{"formula": "Cd3Nb2PSb3", "sg": "R3m", "xc": "PET-OMAD-S (machine-learned potential)", "remark": "doubtful: the cell and its end members may not have kept one structure", "energy of mixing ΔE_mix (reference states: Nb2Cd3P4 and Nb2Cd3Sb4, both in space group P-43m) [meV per atom]": -27.38}